Computed values

Q: What does PET-MAD-S 1.6 (machine-learned potential) give for ZrPtGe (P4/nmm)?
A: The energy relative to the F-43m ordering is 476.5 meV per atom.